First-principles data

r2SCAN+rVV10 run on antimony triazide (Sb(N3)3) (R-3), (02-21) face finished: E_surf = 0.2 J m⁻²
DFT (r2SCAN) run on barium copper arsenide (BaCu4As2) (R-3m), (10-11) face finished: E_surf = 0.7 J m⁻²
r2SCAN+rVV10 run on CdAs2 (Pna21), (110) surface finished: E_surf = 0.6 J m⁻²
DFT (r2SCAN) run on ordered Sc3Te0.5Se1.5(001) slab (P21/m) finished: E_surf = 0.8 J m⁻²
DFT (r2SCAN) run on nickel palladium silicide (Ni7PdSi8) (P-1), (11-2) face, no spin finished: E_surf = 1.7 J m⁻²
DFT (r2SCAN) run on durangite (NaAl(AsO4)F), (110) face finished: E_surf = 1.0 J m⁻²
DFT (r2SCAN) run on nickel palladium arsenide (Ni8Pd3As4) (Fm-3m), (100) face, no spin finished: E_surf = 1.6 J m⁻²
DFT (r2SCAN) run on arsenopyrite-type OsAsS(100) slab finished: E_surf = 1.5 J m⁻²
DFT (r2SCAN) run on A15 Nb3Ir(310) slab finished: E_surf = 2.8 J m⁻²
DFT (r2SCAN) run on cubic germanium telluride(100) slab (Fm-3m) finished: E_surf = 0.2 J m⁻²
r2SCAN+rVV10 run on Al2Te2Se(10-1) slab (Cc) finished: E_surf = 0.5 J m⁻²
DFT (r2SCAN) run on ordered CoSn0.0625Si0.9375(110) slab (Fm-3m) finished: E_surf = 0.9 J m⁻²
DFT (r2SCAN) run on YRu2SiC(111) slab (Cmcm) finished: E_surf = 2.1 J m⁻²
r2SCAN+rVV10 run on brannerite-type zinc metavanadate(201) slab finished: E_surf = 0.7 J m⁻²
r2SCAN+rVV10 run on Bi2GeO5 (Cmc21), (311) surface finished: E_surf = 1.0 J m⁻²
DFT (r2SCAN) run on Ca5Si2N6(110) slab (C2/c) finished: E_surf = 1.2 J m⁻²
r2SCAN+rVV10 run on rubidium metavanadate (RbVO3) (Pbcm), (010) face finished: E_surf = 0.4 J m⁻²
DFT (r2SCAN) run on zirconium ruthenium tungsten nitride (Zr24RuW7N48) (Cm), (021) face finished: E_surf = 1.0 J m⁻²
DFT (r2SCAN) run on barium bismuth oxide (BaBi2O4) (C2/m), (401) face finished: E_surf = 0.1 J m⁻²
DFT (r2SCAN) run on indium gallium aluminum antimonide (In3GaAl8Sb12) (P1), (231) face finished: E_surf = 0.6 J m⁻²
DFT (r2SCAN) run on LiPdGa2 (Fm-3m), (331) surface (remark: perhaps lowered by a distortion) finished: E_surf = 0.8 J m⁻²
DFT (r2SCAN) run on Mn6Si2B(10-10) slab (P-62m) finished: E_surf = 2.1 J m⁻²
DFT (r2SCAN) run on HoMgGe (P-62m), (20-21) surface finished: E_surf = 1.0 J m⁻²
DFT (r2SCAN) run on zirconium tin oxide (Zr3SnO8) (P-43m), (211) face finished: E_surf = 1.4 J m⁻²